| Compound | Space group | Theory | Diffusion Monte Carlo correction to the cohesive energy [eV/atom] |
|---|---|---|---|
| KH | Fm-3m | diffusion Monte Carlo on cohesion (with LDA's fixed nodes, against r2SCAN) | 0.05 |
| wurtzite-derived Mg2PN3 | - | diffusion Monte Carlo on cohesion (with LDA's fixed nodes, against r2SCAN) | -0.06 |
| 24R-SiC | R3m, #160 | diffusion Monte Carlo on cohesion (with LDA's fixed nodes, against r2SCAN+rVV10) | -0.09 |
| BaZrTe3 | Pnma | diffusion Monte Carlo on cohesion (with LDA's fixed nodes, against r2SCAN+rVV10) | -0.06 |
| NaCl | P6_3/mmc, #194 | diffusion Monte Carlo on cohesion (with LDA's fixed nodes, against r2SCAN) | 0.07 |
| Y6MgSi2S14 | P3 | diffusion Monte Carlo on cohesion (with LDA's fixed nodes, against r2SCAN) | 0.10 |
| MgBeTe2 | Pna2_1, #33 | diffusion Monte Carlo on cohesion (with LDA's fixed nodes, against r2SCAN) | -0.03 |
| corundum (Al2O3) | - | diffusion Monte Carlo on cohesion (with LDA's fixed nodes, against r2SCAN) | 0.01 |
| Al2CS | R-3m, #166 | diffusion Monte Carlo on cohesion (with LDA's fixed nodes, against r2SCAN) | 0.00 |
| KSbO3 | R-3 | diffusion Monte Carlo on cohesion (with LDA's fixed nodes, against r2SCAN) | 0.08 |
| MgBe2P2 | P-3m1, #164 | diffusion Monte Carlo on cohesion (with LDA's fixed nodes, against r2SCAN) | -0.24 |
| ScAl2F9 | P-3m1, #164 | diffusion Monte Carlo on cohesion (with LDA's fixed nodes, against r2SCAN) | 0.00 |
| P | C2/m | diffusion Monte Carlo on cohesion (with LDA's fixed nodes, against r2SCAN+rVV10) | -0.17 |
| cubic K3Sb | - | diffusion Monte Carlo on cohesion (with LDA's fixed nodes, against r2SCAN+rVV10) | -0.09 |
| cotunnite-type SrH2 | Pnma | diffusion Monte Carlo on cohesion (with LDA's fixed nodes, against r2SCAN+rVV10) | -0.09 |
| Ba2P7Br | P2_1/m, #11 | diffusion Monte Carlo on cohesion (with LDA's fixed nodes, against r2SCAN) | -0.08 |